## cubic InN, +0.8% biaxial strain in the (001) plane
optB88-vdW results
strain energy E$_s$: 0.716 meV per atom
mean in-plane stress (negative in compression): 0.976 GPa

## SrTa$_2$S$_5$O in Cm, No. 8, -1% uniaxial strain along [001]
r2SCAN results
strain energy E$_s$: 0.275 meV per atom
uniaxial stress σ (positive in tension): -0.373 GPa

## NaYAs2O7 in C2, -2% uniaxial strain along [100]
r2SCAN results
strain energy E$_s$: 1.670 meV per atom
uniaxial stress σ (positive in tension): -1.864 GPa

## Ca$_2$SnO$_4$ in Pbam, No. 55, +3% biaxial strain in the (001) plane, other dimensions held
r2SCAN results
strain energy E$_s$: 21.14 meV per atom
mean in-plane stress (negative in compression): 8.059 GPa

## rock-salt CdS in Fm-3m, +0.5% biaxial strain in the (110) plane
rVV10 results
strain energy E$_s$: 0.410 meV per atom
mean in-plane stress (negative in compression): 0.620 GPa

## chalcopyrite CuBSe$_2$, -3% uniaxial strain along [001]
PBEsol+D3 results
strain energy E$_s$: 3.105 meV per atom
uniaxial stress σ (positive in tension): -2.058 GPa

## WPtCu in P4/nmm, No. 129, +1% biaxial strain in the (110) plane
MACE-MPA-0 (machine-learned potential) results
strain energy E$_s$: 2.081 meV per atom
mean in-plane stress (negative in compression): 2.212 GPa

## cubic BAs, +1.12% shear strain between [110] and [001]
PET-OMat-S (machine-learned potential) results
strain energy E$_s$: 0.706 meV per atom
shear stress: 1.487 GPa

## TlAsF$_6$ in R$\bar{3}$, No. 148, +1.5% biaxial strain in the (11-20) plane
PBEsol results
strain energy E$_s$: 0.611 meV per atom
mean in-plane stress (negative in compression): 0.391 GPa

## HgSc4As4Se in R3m, No. 160, +1.5% uniaxial strain along [11-20]
SevenNet-l3i5 (machine-learned potential) results
strain energy E$_s$: 0.178 meV per atom
uniaxial stress σ (positive in tension): 0.110 GPa

## ZnO, +0.8% biaxial strain in the (10-10) plane
AM05 results
strain energy E$_s$: 0.773 meV per atom
mean in-plane stress (negative in compression): 1.301 GPa

## LiInTe$_2$ in P$\bar{3}$m1, No. 164, +1.5% uniaxial strain along [11-20]
PBEsol results
strain energy E$_s$: 0.879 meV per atom
uniaxial stress σ (positive in tension): 0.697 GPa

## RhAl$_3$S$_6$ in R$\bar{3}$, No. 148, +1.6% uniaxial strain along [0001]
LDA results
strain energy E$_s$: 1.309 meV per atom
uniaxial stress σ (positive in tension): 1.580 GPa

## MgPtPd$_2$ in P4/mmm, No. 123, -2% biaxial strain in the (001) plane
optPBE-vdW results
remark: doubtful
strain energy E$_s$: 4.794 meV per atom

## RuTiAl in I4mm, No. 107, +2.25% shear strain between [110] and [001]
SevenNet-l3i5 (machine-learned potential) results
strain energy E$_s$: 0.803 meV per atom
shear stress: 0.821 GPa

## LuCoC$_2$ in Amm2, No. 38, +2.25% shear strain between [001] and [010]
PET-OMat-S (machine-learned potential) results
strain energy E$_s$: 2.598 meV per atom
shear stress: 3.254 GPa

## Rh4Sn3Pb5 in P-43m, -1.2% uniaxial strain along [110]
HSE06 results
strain energy E$_s$: 0.822 meV per atom
uniaxial stress σ (positive in tension): -1.390 GPa

## AlN, -2.4% biaxial strain in the (11-20) plane
PET-OMAD-S (machine-learned potential) results
strain energy E$_s$: 14.59 meV per atom
mean in-plane stress (negative in compression): -9.065 GPa

## CsZn4P3 in P4/mmm, -1.2% uniaxial strain along [001]
r2SCAN results
strain energy E$_s$: 0.451 meV per atom
uniaxial stress σ (positive in tension): -0.695 GPa

## chalcopyrite AgAlSe$_2$ in I$\bar{4}$2d, No. 122, +1% uniaxial strain along [001]
PBEsol results
strain energy E$_s$: 0.227 meV per atom
uniaxial stress σ (positive in tension): 0.307 GPa

## AgCuHgGeSe$_4$ in I$\bar{4}$, No. 82, +1% biaxial strain in the (100) plane, other dimensions held
PBEsol results
strain energy E$_s$: 1.882 meV per atom
mean in-plane stress (negative in compression): 1.220 GPa

## In$_6$P$_4$SbAs in Cm, No. 8, -3% biaxial strain in the (010) plane
r2SCAN results
strain energy E$_s$: 19.00 meV per atom
mean in-plane stress (negative in compression): -3.724 GPa

## Rb2Ca2SbBi in P4mm, +1.5% uniaxial strain along [100]
r2SCAN results
strain energy E$_s$: 0.963 meV per atom
uniaxial stress σ (positive in tension): 0.489 GPa

## 2H-SnS2 in P-3m1, -0.8% uniaxial strain along [11-20]
r2SCAN+D3(BJ) results
strain energy E$_s$: 0.610 meV per atom
uniaxial stress σ (positive in tension): -1.030 GPa